DFT results

r2SCAN+rVV10 run on antipolar orthorhombic (Pbca) Hf0.5Zr0.5O2 with Ce on 6.25% of the cation sites, clamped to the polar phase's (111) plane at +3% biaxial strain, in its own lowest orientation, one quasi-random Hf15Zr15Ce2O64 cell finished: effective coordination number around Ce = 6.8, mean bond length around Ce = 2.294 Å, effective coordination number around Hf = 6.8, mean bond length around Hf = 2.157 Å, effective coordination number around Zr = 6.7, mean bond length around Zr = 2.170 Å
r2SCAN-D4//ωB97X-D3(BJ) run on removal of one hydrogen atom from an isolated ScH₂ molecule to leave ScH (remark: not checked against measurements; a ground state's spin is unsure) finished: 0 K bond dissociation energy = 2.78 eV
PBEsol (partly with r2SCAN force constants) + T-matrix and Boltzmann transport run on InAs, Te on the As site, N_defect = 1e20 cm^-3, charge state +1, free-carrier scattering omitted (remark: the same calculation in r2SCAN missed its lab check on dopants that give free carriers; the defect's scattering is probably a little low; the host's gap nearly or wholly closes in this functional) finished: phonon heat conductivity at a temperature of 200 K = 23.1 W/mK, phonon heat conductivity at a temperature of 400 K = 11.3 W/mK, phonon heat conductivity at a temperature of 600 K = 7.13 W/mK
LC-ωPBE-D3(BJ)/SMD//B3LYP-D4 run on the aqueous cleavage of the Si-O bond of Si(OH)3-OAs(OH)2 (a cluster model of arsenic-doped oxide) by acid hydrolysis with H3O⁺, 3 further explicit waters, etchant at 1 mol/L, associative path (remark: this method missed its lab check; the change with temperature is unreliable; probably too high, as the hydronium must stay beside the bond) finished: log₁₀(k_TST/s⁻¹) per bond (80 °C, [etchant] = 1 M) = -0.5, log₁₀(k_TST/s⁻¹) per bond (160 °C, [etchant] = 1 M) = 0.0
HSE06 on r2SCAN geometries run on amorphous ternary oxide containing indium and zinc in a mole ratio of 1 to 2, Zn atom (bonded to 4 O; 2.44 Å from the defect) at an O vacancy holding two H (charge +2; as one H on metal and a hydroxyl; the missing O was bonded to 2 In and 2 Zn; nearest metals Zn at 2.0 Å, In at 2.1 Å, In at 2.6 Å, Zn at 3.0 Å and Zn at 3.0 Å) (remark: such values missed their lab check; a learned potential made the glass) finished: C_Q(⁶⁷Zn) = 21.0 MHz
r2SCAN+rVV10 run on wurtzite Al₀.₇₅Sc₀.₂₅N(0001) film sandwiched between two Cr(111) electrodes under short-circuit boundary conditions, 8 cation planes thick, ordered alloy with zigzag chains of the rarer cation, bcc Cr strained to fit the film, abrupt single-domain model, at the interface that the polarization points away from (remark: not checked against measurements; the electrode is strained by up to 7.1%; an electrode reconstructed) finished: areal number density of film Sc to electrode Cr contacts = 11.1 per nm², closest Sc(film)···Cr(electrode) contact = 2.73 Å, mean contact distance d(Sc_film–Cr_electrode) = 3.25 Å
detailed balance with unit sticking on optB88-vdW//rev-vdW-DF2 run on CH₃CH₂CH₂CH₃* on Si-terminated NbSi₂(101̄2) (remark: the same calculation in rev-vdW-DF2 missed its lab check on binding energies) finished: log10 of the thermal desorption rate constant k_des in s⁻¹ at 200 °C = 10.6, log10 of the thermal desorption rate constant k_des in s⁻¹ at 300 °C = 11.3, log10 of the thermal desorption rate constant k_des in s⁻¹ at 400 °C = 11.8
PBE0-D3(BJ)/SMD//B3LYP-D4 run on Zn(OH)(H₂O)₂-OIn(OH)₂(H₂O) + OH⁻ reaction in water (Zn-O cleavage, cluster model of In, Ga, Zn or Sn oxide, e.g. IGZO, ITO), hydrolysis in 1 M etchant with 3 extra explicit solvent waters (remark: this method missed its lab check; the metal has fewer neighbors than in many solids, so may react far more easily than its film; the metal may hold too few waters; ωB97M-V's barriers on metals are below measured ones; forms with a further bridge, which can be much lower, were left out) finished: ΔG‡(25 °C, largest rise from reactants or any earlier minimum) = 45.3 kJ mol⁻¹, log₁₀(k_TST/s⁻¹) per bond (25 °C, [etchant] = 1 M) = 4.9
LAK with a full core hole on r2SCAN geometries run on low-density a-InGaZnO₄ (ρ = 5.24 g/cm³), O atom (neighbours Zn at 1.94 Å (which has 4 O), Zn at 1.96 Å (4 O), In at 2.00 Å (4 O); 3.72 Å from the defect) at an O vacancy (charge 0; the missing O was bonded to 1 In, 1 Ga and 1 Zn; nearest metals Zn at 1.7 Å, In at 1.7 Å, Ga at 2.8 Å, In at 3.1 Å and Ga at 3.3 Å), smeared by 1 eV, energy axis anchored to the peak position measured for ZnO (remark: not checked against measurements; a learned potential made the glass) finished: maximum cross section σ_max of the sole O K-edge absorption peak = 1.04 Mb
B3LYP-D4/C-PCM run on second intermediate of Sn-O bond breaking in the aqueous etching of SnO₂ by H₃PO₄ (modeled with the Sn(OH)₃-OSn(OH)₃ cluster), 3 further explicit waters, etchant at 1 mol/L, a path on which the metal first binds the new group; at this point: with the bond whole and a new group other than water on the metal finished: Sn–O distance to the leaving group = 2.110 Å
rev-vdW-DF2 run on SiCl₂N(CH₃)₂* on Si-terminated NiSi₂(111) (remark: this method missed its lab check) finished: formation energy with gas-phase CH₄, NH₃, SiH₄, HCl and H₂ molecules as reference = -1.22 eV
HISS run on α-quartz SiO₂, O vacancy next to Hf on the Si site, N↑ − N↓ equivalent to 0 μB at q = +2 and 1 μB at q = +1, higher-lying local minimum at q = +2 (remark: one charge is never the lowest (negative U); this method missed its lab check) finished: transition level ε(2+/1+) measured from the VBM = 3.95 eV, transition level ε(2+/1+) measured down from the CBM = 5.02 eV
r2SCAN molecular dynamics run on (0001) surface of graphite, one impact of a neutral 36 eV Ar atom, incident along the normal, on a line that passes 0.70 Å from C at the top and 0.72 Å from C at the top, slab at 0 K (remark: not checked against measurements; one trajectory, not a mean) finished: KE of reflected Ar = 3.97 eV, fraction of incident energy retained by the reflected Ar = 11.0 %, final polar angle of the scattered Ar atom relative to the surface normal = 2 deg, deflection angle of the reflected Ar from its incoming direction = 178 deg
ωB97M-V/SMD//B3LYP-D4 with 12 explicit outer waters plus a DLPNO-CCSD(T) correction found without them run on [In(H₂O)₆]³⁺ + CH₃S⁻ ⇌ [In(CH₃S)(H₂O)₅]²⁺ + H₂O in water, ligand, in any protonation state: methanethiolate (remark: the same calculation in ωB97M-V/SMD missed its lab check; the method's mean absolute error on like measurements is 2.3 log units; a structure keeps a stray imaginary mode) finished: common logarithm of the equilibrium binding constant at 25 °C = 12.3
HSE06-D3(BJ)//r2SCAN+rVV10 with a CCSD(T) cluster correction run on Si(110) with a single hydrogen atom chemisorbed on each first-layer silicon atom, etch step (*Si)(*SiH)2SiH + MeOH(g) → (*Si)(*SiH)2Si(OCH3) + H2(g) (MeOH replacing H), A_cell = 1.25 nm² (remark: not checked against measurements) finished: adsorption energy of the pre-reaction complex (negative if exothermic) = -0.21 eV, ΣE(isolated products) − ΣE(isolated reactants) = -0.67 eV, E(adsorbed products) − E(separated reactants) = -0.72 eV, energy required to desorb the volatile reaction product = 0.05 eV
r²SCAN run on anatase TiO₂ in I4₁/amd, Fe on the Ti site, lowest-energy configuration for each charge state (remark: not checked against measurements) finished: Ω_rel for q = -2 with EF at the valence-band maximum = 2.2 Å³, relaxation volume at charge -2, Fermi level at the bottom of the conduction band = 3.3 Å³
r2SCAN+rVV10 run on rutile TiO₂ with 2 Ga_Ti and 1 V_O per 8-f.u. cell, most stable configuration found, (110)-oriented film, 0% in-plane biaxial strain, Cm symmetry (remark: not checked against measurements; for one orientation of the dopants) finished: energy of the strained cell relative to the stress-free cell = 0.0 meV per formula unit, average in-plane normal stress (positive in tension) = 0.0 GPa
LC-ωPBE-D3(BJ)/SMD//B3LYP-D4 with no outer waters run on aqueous conversion of [La(C3H2O4)(H2O)8]⁺ (capped square antiprismatic, singlet, ligand bound by 1 carboxyl O) to [La(C3H2O4)(H2O)7]⁺ (square antiprismatic, singlet, ligand bound by 1 carboxyl O), balanced by liquid water; ligand, in any protonation state: malonate (remark: not checked against measurements) finished: ΔG° at 25 °C = -9.5 kJ mol⁻¹
HSE06 on r2SCAN+rVV10 geometries run on polar orthorhombic (Pca21) HfO₂ with Ti on 25% of the cation sites, σ = 0, Hf₂₄Ti₈O₆₄ SQS (one configuration), homogeneous P reversal through Pbcm, O anions traversing the metal planes (remark: not checked against measurements) finished: energy barrier for polarization reversal = 143.0 meV per formula unit
transition-state theory with Eckart tunneling on ωB97M-V//ωB97X-D3(BJ) run on gas-phase reaction HF + cyclo[OSiH2OSiH2OSiH2] → HOSiH2OSiH2OSiH2F, second reactant: a molecular model of a siloxane ring of three Si; surface modeled: silica (remark: not checked against measurements) finished: base-10 logarithm of the high-pressure-limit probability of reaction per collision at 100 °C = -12.4, base-10 logarithm of the high-pressure-limit probability of reaction per collision at 200 °C = -10.5, base-10 logarithm of the high-pressure-limit probability of reaction per collision at 300 °C = -9.2, base-10 logarithm of the high-pressure-limit probability of reaction per collision at 400 °C = -8.3
optB88-vdW//rev-vdW-DF2 run on splitting of chemisorbed HCHO into adsorbed HCO and a hydrogen adatom on Al-terminated RuAl(100) (remark: the same calculation in rev-vdW-DF2 missed its lab check) finished: activation energy from the adsorbed reactant = 0.84 eV, energy of the activated complex relative to the reactant in the gas phase = -1.17 eV
PBE0-D3(BJ)//ωB97X-D3(BJ) run on gas-phase dissociative ionization e⁻ + InMe2 → InMe⁺ + CH3 + 2 e⁻ (remark: not checked against measurements) finished: thermodynamic energy threshold E_thr at 0 K = 8.41 eV
HSE06 on r2SCAN geometries run on amorphous form of Ga₂O₃, Ga atom (bonded to 5 O; 2.41 Å from the defect) at an O vacancy (charge 0; the missing O was bonded to 3 Ga; nearest metals Ga at 1.3 Å, Ga at 1.7 Å, Ga at 2.4 Å, Ga at 3.3 Å and Ga at 3.7 Å) (remark: such values missed their lab check; a learned potential made the glass) finished: ⁷¹Ga quadrupole coupling C_Q (eQV_zz/h) = 11.6 MHz
rev-vdW-DF2//r2SCAN+rVV10 run on bare W(110), reaction AlMe3 → AlMe2* + Me* (dissociative adsorption), 1.13 nm² cell (remark: not checked against measurements) finished: precursor-state adsorption energy before reaction (negative = bound) = -1.84 eV, overall reaction energy, from the separated reactants to the product = -2.48 eV